Ru (space group No. 194), surface step with line direction [0001] on the (10-10) plane, unreconstructed, monatomic height
functional: RPBE on rescaled PBEsol geometries
remark: not checked against measurements; not resolved from the numerical error
step-step repulsion strength A (energy per length A/w² at step spacing w): 256 meV Å

AlNi (space group No. 221), surface step with line direction [1-10] on the (110) plane, unreconstructed, monatomic height
functional: r²SCAN+rVV10 on rescaled PBEsol geometries
remark: not checked against measurements; not resolved from the numerical error
step-step repulsion strength A (energy per length A/w² at step spacing w): 345 meV Å

Al (space group Fm-3m), B step (close-packed, with a triangular microfacet) on the (111) surface, unreconstructed, one layer high
functional: r²SCAN+rVV10 on rescaled PBEsol geometries
remark: not checked against measurements; not resolved from the numerical error
step-step repulsion strength A (energy per length A/w² at step spacing w): -189 meV Å

Mo (space group No. 229), surface step with line direction [-111] on the (211) plane, unreconstructed, monatomic height
functional: RPBE on rescaled PBEsol geometries
remark: not checked against measurements; not resolved from the numerical error
step-step repulsion strength A (energy per length A/w² at step spacing w): -230 meV Å

Cu (space group Fm-3m), step along [001] on the (110) surface, unreconstructed, one layer high
functional: PBEsol
remark: not checked against measurements; not resolved from the numerical error
step-step repulsion strength A (energy per length A/w² at step spacing w): 25 meV Å